Hf(NEtMe)4 adsorbed on bare TiN(111), ending in Ti, coverage 0.68 per nm², intact by r²SCAN+rVV10 (remark: the slab's magnetism is unchecked; the slab's magnetism is probably much exaggerated; at best metastable, as a reacted form is lower in r2SCAN+rVV10) -> d_min(C_ads-Ti_surf) 2.67 Å, d_min(N_ads-Ti_surf) 2.26 Å, d_min(H_ads-Ti_surf) 2.10 Å, maximum adsorption-induced Hf–N bond length change 0.179 Å, maximum adsorption-induced C–H bond length change 0.032 Å, maximum adsorption-induced C–N bond length change 0.026 Å